{"formula": "one Ca adatom on free-standing monolayer h-BN with a Stone-Wales defect", "case": "at the transition state for crossing the sheet", "xc": "r2SCAN+rVV10", "remark": "the atom heals the defect", "E_def(sheet) [eV]": 0.92}
{"formula": "one N atom on free-standing 1H-MoS2 monolayer containing one O_S substitution in the upper S sublayer", "case": "at the top of the permeation barrier", "xc": "r2SCAN+rVV10", "sheet distortion energy ΔE_dist [eV]": 2.28, "total m_spin [μB]": 1}
{"formula": "isolated Sc atom on a suspended pristine InSe monolayer", "case": "at the transition state for crossing the sheet", "xc": "r2SCAN+rVV10", "E_def(sheet) [eV]": 3.73}